Computed values

r²SCAN+rVV10 predicts that AgBiSe3 (Cmcm) has a maximum ρλ over the transport axes of 397 ×10⁻¹⁶ Ω m². DFT-r2SCAN predicts that Eu3Pd4P4 (Pmmm) has a maximum ρλ over the transport axes of 26.5 ×10⁻¹⁶ Ω m² and a current spin polarization of -25 %. DFT-r2SCAN gives EuPd2As2 (I4/mmm) a maximum ρλ over the transport axes of 18.5 ×10⁻¹⁶ Ω m². DFT-r2SCAN gives Mg2In3Ga (Pmm2) a maximum ρλ over the transport axes of 10.6 ×10⁻¹⁶ Ω m². r²SCAN+rVV10 gives LaMo6Te8 (R-3) a maximum ρλ over the transport axes of 54.3 ×10⁻¹⁶ Ω m². DFT-r2SCAN predicts that CrCoPt2 (P4/mmm) has a maximum ρλ over the transport axes of 13.3 ×10⁻¹⁶ Ω m² and a current spin polarization of 40 %. DFT-r2SCAN gives Rh2Pd2Pt (Cmcm) a maximum ρλ over the transport axes of 10.1 ×10⁻¹⁶ Ω m². DFT-r2SCAN gives Ti2NiCu (Pmm2) a maximum ρλ over the transport axes of 49.3 ×10⁻¹⁶ Ω m². DFT-r2SCAN gives Pt2MnAl (P4/mmm) a maximum ρλ over the transport axes of 26.8 ×10⁻¹⁶ Ω m². DFT-r2SCAN gives Ba2Pd17 (R-3m) a maximum ρλ over the transport axes of 18.5 ×10⁻¹⁶ Ω m². DFT-r2SCAN predicts that WRhZn (P4/nmm) has a maximum ρλ over the transport axes of 21.9 ×10⁻¹⁶ Ω m². DFT-r2SCAN gives Sc3AgGa2 (P-3m1) a maximum ρλ over the transport axes of 26.0 ×10⁻¹⁶ Ω m². DFT-r2SCAN gives Zr4AuGeC2 (P-6m2) a maximum ρλ over the transport axes of 45.4 ×10⁻¹⁶ Ω m². DFT-r2SCAN predicts that Ti3PtN (Imma) has a maximum ρλ over the transport axes of 31.4 ×10⁻¹⁶ Ω m². DFT-r2SCAN gives La3FeCu (C2/m) a maximum ρλ over the transport axes of 35.1 ×10⁻¹⁶ Ω m² and a current spin polarization of 3 %. DFT-r2SCAN predicts that CaNi2Al9 (I41/amd) has a maximum ρλ over the transport axes of 26.4 ×10⁻¹⁶ Ω m². DFT-r2SCAN predicts that CoPtSi4 (P4/mmm) has a maximum ρλ over the transport axes of 19.4 ×10⁻¹⁶ Ω m². DFT-r2SCAN predicts that Y2MgIn (P4/mmm) has a maximum ρλ over the transport axes of 31.1 ×10⁻¹⁶ Ω m². DFT-r2SCAN gives CaAgGe2 (P21/m) a maximum ρλ over the transport axes of 31.4 ×10⁻¹⁶ Ω m². DFT-r2SCAN gives Zn8Ga (I4/mmm) a maximum ρλ over the transport axes of 7.21 ×10⁻¹⁶ Ω m². DFT-r2SCAN gives NiPdPt (Cmcm) a maximum ρλ over the transport axes of 14.7 ×10⁻¹⁶ Ω m² and a current spin polarization of 30 %. DFT-r2SCAN gives Ca2Zn15Ga2 (R-3m) a maximum ρλ over the transport axes of 20.0 ×10⁻¹⁶ Ω m². DFT-r2SCAN predicts that NaCuMnSe2S (Cmcm) has a maximum ρλ over the transport axes of 67.2 ×10⁻¹⁶ Ω m² and a current spin polarization of 73 %. DFT-r2SCAN predicts that Ca5Cu2Sn5 (Immm) has a maximum ρλ over the transport axes of 24.8 ×10⁻¹⁶ Ω m².